DFT results

compound, symmetry, case, functional, result
Pd5Ag, C2/m, +2% biaxial strain in the (001) plane, HSE06 hybrid DFT, calculated VBM–CBM gap 0.0 eV
Cu4GaY, Cmmm, -, rMS-RPBEl, volume per atom 15 A^3/atom
AgHS, Aem2, -, PBEsol+D3(BJ), hole effective mass mh* harmonically averaged over directions 0.498 mₑ
Cu3In3Pd2, P-62m, -, r2SCAN meta-GGA, ΔEf -0.2 eV atom⁻¹
Sc3HfCd4, P4/mmm, -, MACE-MPA-0 (machine-learned potential), elastic constant C44 62.41 GPa; isotropic Poisson ratio (VRH) 0.313
CsCrS2O8, P-3, -, r2SCAN meta-GGA, calculated VBM–CBM gap 3.0 eV
IrMo2Pt5, Amm2, +2% biaxial strain in the (001) plane, SOGGA, volume per atom 15 A^3/atom
O6Pd2Sr, P-31m, -, TM, ΔEf -0.9 eV atom⁻¹
Hf2S5SeZr, P3m1, -, N12-SX, strong optical absorption onset E_onset at 10 μm⁻¹ 2.597 eV; power reflection coefficient at 589 nm 28.33 %; n at 589 nm 3.276; extinction coefficient at 589 nm 0.003; n at 193 nm 2.671; extinction coefficient at 193 nm 1.719
AsGa6NP4, P3m1, -, MACE-MPA-0 (machine-learned potential), minimum optical phonon frequency ω_min at the Γ point (imaginary modes negative) 43.17 1/cm
CrMn6Nb5, Immm, -, r2SCAN meta-GGA, DOS near EF (about ±0.4 eV) 0.642 states/eV per atom
C18H8N4Se2, C2/m, at 1 GPa, r²SCAN+rVV10, DOS near EF (about ±0.4 eV) 0.127 states/eV per atom